crystal  symmetry  system  theory  distance from the W atom to its nearest neighbour, Se (charge +3) [Å]  distance from the W atom to its nearest neighbour, Zn (charge +2) [Å]  distance from the W atom to its nearest neighbour, Zn (charge +1) [Å]  distance from the W atom to its nearest neighbour, Zn (charge 0) [Å]
MgZn₇Se₈  F4̄3m, no. 216  W interstitial, atomically ordered alloy  DD-RSH-CAM  2.69  2.64  2.61  2.60